DFT-PBEsol gives MgCd4ZnSe6 (P3m1) a hole mass (harmonic mean over directions) of 0.230 m_e, a shear modulus (Hill average) of 15.91 GPa, a Young's modulus (Hill average) of 43.33 GPa, an elastic constant C11 of 73.29 GPa and an elastic constant C12 of 43.08 GPa.
DFT-PBEsol gives NaBaHgAs (F-43m, #216) (remark: doubtful) a static permittivity of 46.1.
DFT-r2SCAN predicts that ordered Sc<sub>0.5</sub>In<sub>0.5</sub>N (R3m, #160) (+1.5% axial strain along [0001] at fixed cross-section) has an energy relative to the unstrained cell of 2.274 meV/atom and a uniaxial stress, positive in tension of 3.528 GPa.
PET-OMAD-S (machine-learned potential) predicts that Cd<sub>4</sub>Hg<sub>2</sub>STe<sub>5</sub> (P3m1, #156) (-1% (0001) biaxial strain) has a volume of 32.4 Å³ per atom.